Simulation summary

Crystal	Space group	System	Theory	Remark	a_iso(⁷³Ge) [MHz]	Anisotropic ⁷³Ge hyperfine coupling constant b (A∥ = a + 2b) [MHz]
diamond-cubic Ge	Fd-3m	vacancy of Ge next to interstitial H, at the measured lattice, charge 0, spin 1/2, about Cs symmetry, nucleus: Ge with 4 Ge at 2.44 to 2.49 Å, 5.89 Å from the atom with the most spin, mean of 2 alike	r2SCAN on HSE06 geometries	probably depends on the cell's size; sensitive to the k-mesh; rough, as it's sensitive to the k-mesh; the isotropic part lacks core polarization	-9.60	-2.12
zinc-blende Si0.5Ge0.5	-	Pd atom occupying a Si lattice site (Pd_Si), an ordered alloy, charge -1, spin 1/2, about C1 symmetry, nucleus: Ge with 4 Si at 2.40 to 2.41 Å, 6.13 Å from the atom with the most spin	r2SCAN on HSE06 geometries	not the lowest state that a search found; the ground state is unsure; sensitive to the k-mesh; rough, as it's sensitive to the k-mesh; the isotropic part lacks core polarization	-14.0	-1.70
alpha-quartz GeO2	P3121	Y on Ge's site, charge 0, spin 1/2, about C1 symmetry, nucleus: Ge with 4 O at 1.74 Å, 3.69 Å from the atom with the most spin	PBEsol on HSE06 geometries	a lower, rearranged state exists; the isotropic part lacks core polarization	0.85	-0.06